Task: estimate the DFT-r2SCAN result for AcIr<sub>3</sub>Ga<sub>2</sub> (P6/mmm, No. 191).
Answer: ρ 14.38 g/cc, energy above the convex hull of competing phases -63 meV/atom, cohesive energy 5.83 eV per atom and DOS at E<sub>F</sub> 0.52 per eV per atom

Task: estimate the r2SCAN+U result for CaLaCr<sub>2</sub>O<sub>6</sub> (Pmn2<sub>1</sub>, No. 31).
Answer: ρ 5.64 g/cc and energy above the convex hull of competing phases 23 meV/atom

Task: estimate the DFT-r2SCAN result for RbSbTeO<sub>6</sub> (Imma, No. 74).
Answer: ρ 5.42 g/cc, energy above the convex hull of competing phases -87 meV/atom and cohesive energy 4.03 eV per atom

Q: What does DFT-r2SCAN give for Zr<sub>2</sub>ZnN (P6<sub>3</sub>/mmc, No. 194)?
A: The ρ is 6.67 g/cc, the energy above the convex hull of competing phases is 111 meV/atom, the cohesive energy is 5.47 eV per atom and the DOS at E<sub>F</sub> is 0.40 per eV per atom.

Q: What does r2SCANh give for ordered Mg<sub>0.125</sub>Cd<sub>0.875</sub>O (P3m1, No. 156)?
A: The ρ is 6.28 g/cc and the energy above the convex hull of competing phases is 88 meV/atom.

Q: What does DFT-r2SCAN give for Na3LaO3 (Pm-3m)?
A: The ρ is 3.70 g/cc, the energy above the convex hull of competing phases is 28 meV/atom and the cohesive energy is 4.45 eV per atom.

Q: What does r2SCAN+rVV10 give for ZnBe<sub>2</sub>Se<sub>3</sub> (Cc, No. 9)?
A: The ρ is 4.74 g/cc, the energy above the convex hull of competing phases is 12 meV/atom and the cohesive energy is 3.82 eV per atom.

Q: What does DFT-r2SCAN give for Mg3CdS4 (P-43m)?
A: The ρ is 2.80 g/cc, the energy above the convex hull of competing phases is 22 meV/atom and the cohesive energy is 3.68 eV per atom.

Q: What does DFT-r2SCAN give for Sc<sub>6</sub>InS<sub>3</sub> (P2<sub>1</sub>/m, No. 11)?
A: The ρ is 3.86 g/cc, the energy above the convex hull of competing phases is 94 meV/atom, the cohesive energy is 4.88 eV per atom and the DOS at E<sub>F</sub> is 0.57 per eV per atom.

Task: estimate the DFT-r2SCAN result for Co2O3 (Pbcn).
Answer: ρ 6.76 g/cc, energy above the convex hull of competing phases 43 meV/atom and cohesive energy 4.88 eV per atom
Measurements on Co2O3 (phase not stated) find a density of 5.18 g/cm³ (given as specific gravity).

Task: estimate the r2SCAN+D4 result for P<sub>4</sub>Se<sub>3</sub> (tetraphosphorus triselenide) (Pnma, No. 62).
Answer: ρ 3.18 g/cc and energy above the convex hull of competing phases 23 meV/atom

Q: What does DFT-r2SCAN give for FeAl<sub>3</sub> (iron trialuminide) (P4<sub>2</sub>/mnm, No. 136)?
A: The ρ is 3.73 g/cc, the energy above the convex hull of competing phases is 19 meV/atom and the cohesive energy is 4.07 eV per atom.
Experiment gives FeAl3 (monoclinic, C2/m) a density of 3.95 g/cm³.